Formula	Space group	Case	lab value	Functional	Remark	m_e* [m₀]
LuScO3 (lutetium scandate)	R3m, No. 160	-	-	mBJ	-	1.00
Sn3S4Se2	-	sheet, +0.5% biaxial strain in its plane	-	GLLB-SC	doubtful	0.37
Pb4S2SeTe	Pm, No. 6	+0.75% equibiaxial strain in (100)	-	r2SCAN+rVV10	-	0.30
GeSSe	Pc	-	-	DFT (LDA)	-	0.47
GeSi11	C2, No. 5	+2.25% shear deformation between [100] and [010]	-	GFN1-xTB (tight binding)	-	0.36
Li4SrSe2I2	P4/mmm	+1% uniaxial strain along [110]	-	RPBE	-	0.55
monoclinic WO3	P21/c	-	electron mass 0.9 m_e (298 K, approximate value)	DFT-PBEsol	doubtful	0.44
Cs3LuBr6	Fm-3m	-	-	RPBE	-	0.36
W2Se3Te	Pmm2	-	-	optB88-vdW	-	0.62
ScGe2SbTe5	P3m1	-	-	rev-vdW-DF2	doubtful	0.39
K2TaNbO6	P4/mmm, No. 123	-	-	DFT-PBEsol	doubtful	0.40
SnSi4C5	P3m1	+2% uniaxial strain along [1-100]	-	GFN1-xTB (tight binding)	doubtful	0.75
AlInO3	R-3c	on the lattice of ScInO3	-	SCAN	-	0.20
Ba2BiTaO6	Amm2, No. 38	using the Pb2BiTaO6 cell parameters	-	DFT-r2SCAN	-	1.14
Al3B5N8	Imm2	-	-	rev-vdW-DF2	-	0.81
MoTe2 (molybdenum ditelluride)	-	2D sheet, biaxially strained in plane by -0.5%	-	DFT-PBE	-	0.58